First-principles data

Compound & Symmetry & System & Method & Remark & Result \\
\hline
ScCu$_4$P$_2$ & No. 136 & neutral vacant phosphorus site, 28-atom simulation cell & GGA-PBEsol & - & electronic DOS in a window of about ±0.4 eV centered on the Fermi energy 0.320 states/eV per atom \\
HfWO4 & I41md & (110) surface, 9.6 Å film & MS-PBEl & doubtful: the gap is so narrow that the bands may be crossed or inverted & theoretical direct band gap 0.082 eV \\